Calculated properties

HISS gives Pb3SnTi2O9 (P4mm) an average electron effective mass of 0.51 mₑ.

LAK predicts that InSbO₃ (R3m) has an average electron effective mass of 0.50 mₑ.

DFT-PBEsol predicts that SrTlO₆I (P312) has an average electron effective mass of 0.42 mₑ.

DFT (r2SCAN) predicts that Fr₂CsBiH₂F₄ (I4/mmm) has an average electron effective mass of 1.07 mₑ.

LAK predicts that In₂SeBr₄ (I4/mmm) has an average electron effective mass of 0.61 mₑ.

TASK gives NaSr₂SbO (P4/mmm) an average electron effective mass of 0.25 mₑ.

r2SCAN+SOC gives KHClI (Pm) an average electron effective mass of 0.43 mₑ.

DFT (r2SCAN) gives Li₂LaBiSe₃S (Pm) an average electron effective mass of 0.37 mₑ.

mBJ predicts that AgMg2GaS4 (I-42m) has an average electron effective mass of 0.31 mₑ.

DFT (r2SCAN) predicts that K₂CdGeS₄ (C2) has an average electron effective mass of 0.37 mₑ.

OFR2 predicts that the magnesium zinc oxide Mg₂Zn₃O₅ (I-4m2) has an average electron effective mass of 0.24 mₑ.

DFT (LDA) predicts that Al₄P₂AsSb (I-4) (remark: doubtful) has an average electron effective mass of 0.26 mₑ.